At the TASK level, C on Si's site near the interface of SiO2 on 4H-SiC(1-100) (2.0 Å into the 4H-SiC from interface 1, at a site bonded to 4 C) (remark: one site in one model; includes a wider rearrangement of the stack; the same calculation in HSE06 missed its lab check) shows an effective Hubbard correlation energy U of the defect at charge +1 of 2.24 eV.
According to DD-PBE0, N on O's site in amorphous InGaZnO4 (cooled at 270 K/ps) (at an O site originally bonded to Ga at 1.90 Å, Zn at 1.98 Å, Zn at 2.05 Å, In at 2.19 Å) (remark: a learned potential made the glass; not checked against measurements, and a related check on crystals missed; a single hole may be bound too weakly; one site in one model) has an effective correlation energy U_eff of -0.02 eV.